Simulation summary

Crystal	Space group	System	Theory	Remark	Result
CuAgHPS4	P1	-	hybrid DFT (HSE06)	doubtful: it includes the strain energy of another functional's geometry	energy relative to the composition-weighted average of Ag2HPS4 and Cu2HPS4 in their P1 forms -0.357 meV atom⁻¹
BaAuZnIn	No. 160	(11-20) surface plane, 11.4 Å film	r2SCAN+SOC	doubtful: it includes the strain energy of another functional's geometry	surface energy per unit area 0.63 J/m²